crystal  symmetry  system  theory  remark  γ_surf [J m⁻²]
(100)-oriented Mn3Ga2Al2 surface  #12  d_slab = 12.1 Å  SevenNet-l3i5 (machine-learned potential)  -  1.10
Ti3MoNi2  P4/mmm  (110) surface, 8.7 Å film  PET-OMat-S (machine-learned potential)  -  1.94
(101)-oriented Co2NiAl3 surface  #123  d_slab = 10.7 Å  MEAM (force field)  -  2.06
Nb2Ru  I4/mmm  (001) surface, 14.4 Å film  GGA-PBEsol  -  3.33
Hf2TaC2N  P3m1  (11-20) surface, 4.8 Å film  GGA-PBEsol  -  3.60
(100)-oriented LaRhPdP2 surface  #129  d_slab = 8.4 Å  HSE  doubtful: it includes the strain energy of another functional's geometry  1.28
Mg2MnNi3  P63/mmc  (10-10) surface, 8.4 Å film  GGA-PBEsol  -  1.74
(010)-oriented Ba6PtS5 surface  #12  d_slab = 13.4 Å  r²SCAN+rVV10  -  0.85
InGa3Al2P6  C2  (100) surface, 17.6 Å film  PBEsol+D3(BJ)  doubtful: it includes the strain energy of another functional's geometry  1.24
(101)-oriented IrO2 surface  #136  d_slab = 7.7 Å  MACE-MPA-0 (machine-learned potential)  -  1.69
(11-20)-oriented SrMgPd4Sn2 surface  #166  d_slab = 9.0 Å  r²SCAN  -  0.96
MgZn2Se2Te  Imm2  (100) surface, 6.2 Å film  r²SCAN  -  0.39